Simulation summary

At the r2SCAN-D4//ωB97X-D3(BJ) level, the gas-phase dissociative electron attachment e⁻ + NH2 → NH + H⁻ (remark: not checked against measurements) shows a reaction threshold energy from thermochemistry at 0 K of 3.28 eV.
According to CCSD(T)//ωB97X-D3(BJ), the gas-phase ion-pair formation e⁻ + Mo(C4H6)(CO) → Mo(CO)⁻ + 1,3-C4H6⁺ + e⁻ (ligand: butadiene) (remark: not checked against measurements; some of this molecule's thresholds have a large triples correction; a ground state's spin is unsure) has a reaction threshold energy from thermochemistry at 0 K of 11.04 eV.
According to r2SCAN-D4//ωB97X-D3(BJ), the gas-phase electron–SiF2(NCO) collision process yielding the SiF(NCO)⁺ fragment ion, a neutral F atom and 2 free electrons (remark: not checked against measurements) has a reaction threshold energy from thermochemistry at 0 K of 14.44 eV.
According to B2GP-PLYP-D3(BJ)//ωB97X-D3(BJ), Pd⁻ formation from gaseous Pd(PF3) by electron attachment with loss of neutral PF3 (remark: not checked against measurements) has a reaction threshold energy from thermochemistry at 0 K of 1.66 eV.
At the CCSD(T)//ωB97X-D3(BJ) level, the gas-phase ion-pair formation e⁻ + Mo(CO)(CNMe) → Mo(CO)⁺ + CNMe⁻ (as loosely held pieces) + e⁻ (CNMe: methyl isocyanide) (remark: not checked against measurements; some of this molecule's thresholds have a large triples correction; a ground state's spin is unsure) shows a reaction threshold energy from thermochemistry at 0 K of 8.24 eV.
At the B2GP-PLYP-D3(BJ)//ωB97X-D3(BJ) level, the gas-phase dissociative ionization e⁻ + SnHEt3 → SnEt3 + H⁺ + 2 e⁻ (remark: not checked against measurements) shows a reaction threshold energy from thermochemistry at 0 K of 16.70 eV.
According to PBE0-D3(BJ)//ωB97X-D3(BJ), the gas-phase ion-pair formation e⁻ + InCpMe → InCp⁺ + CH3⁻ + e⁻ (remark: not checked against measurements) has a reaction threshold energy from thermochemistry at 0 K of 8.04 eV.
According to CCSD(T)//ωB97X-D3(BJ), the gas-phase dissociative electron attachment e⁻ + AsCl2 → AsCl⁻ + Cl (remark: not checked against measurements) has a reaction threshold energy from thermochemistry at 0 K of 1.78 eV.